cubic Pd2Sc2O7 [Fd-3m, No. 227]
functional: r2SCAN
remark: without LO-TO splitting
highest-frequency Γ mode without LO–TO splitting: 724 1/cm

SrMg2FeH8 [P-3m1]
functional: r2SCAN
remark: without LO-TO splitting
highest-frequency Γ mode without LO–TO splitting: 1892 1/cm